DFT results

At the transition-state theory on r2SCAN-D4//PBE0-D3(BJ) level, the gas-phase reaction MoO2(Me-amd)2 + H2 → MoO2H(Me-amd) + HMe-amd (Me-amd: N,N'-dimethylacetamidinato) (remark: not checked against measurements) shows a decadic logarithm of the rate per molecule (s⁻¹) at T = 200 °C with 100 Pa of the co-reactant of -7.5, a decadic logarithm of the rate per molecule (s⁻¹) at T = 300 °C with 100 Pa of the co-reactant of -5.6 and a decadic logarithm of the rate per molecule (s⁻¹) at T = 400 °C with 100 Pa of the co-reactant of -4.2.
At the transition-state theory on ωB97M-V//PBE0-D3(BJ) level, the gas-phase reaction Ru(EtCp)Me(CO)2 + NH3 → RuMe(NH2)(CO)2 + EtCpH (remark: not checked against measurements; the saddle lies below the separated products; the barrier from the reactants' complex may be much higher) shows a decadic logarithm of the rate per molecule (s⁻¹) at T = 200 °C with 100 Pa of the co-reactant of -17.2, a decadic logarithm of the rate per molecule (s⁻¹) at T = 300 °C with 100 Pa of the co-reactant of -13.8 and a decadic logarithm of the rate per molecule (s⁻¹) at T = 400 °C with 100 Pa of the co-reactant of -11.5.
According to transition-state theory on ωB97M(2)//PBE0-D3(BJ), the gas-phase reaction PH2(tBu) + H2O → PH2(OH) + isobutane (remark: not checked against measurements; the barrier from the reactants' complex may be much higher) has a decadic logarithm of the rate per molecule (s⁻¹) at T = 200 °C with 100 Pa of the co-reactant of -31.2, a decadic logarithm of the rate per molecule (s⁻¹) at T = 300 °C with 100 Pa of the co-reactant of -25.3 and a decadic logarithm of the rate per molecule (s⁻¹) at T = 400 °C with 100 Pa of the co-reactant of -21.2.
At the transition-state theory on ωB97M(2)//PBE0-D3(BJ) level, the gas-phase reaction AsBr3 + NH3 → AsBr2(NH2) + HBr (remark: not checked against measurements; the saddle lies below the separated products; the barrier from the reactants' complex may be much higher) shows a decadic logarithm of the rate per molecule (s⁻¹) at T = 200 °C with 100 Pa of the co-reactant of -1.6, a decadic logarithm of the rate per molecule (s⁻¹) at T = 300 °C with 100 Pa of the co-reactant of -0.9 and a decadic logarithm of the rate per molecule (s⁻¹) at T = 400 °C with 100 Pa of the co-reactant of -0.3.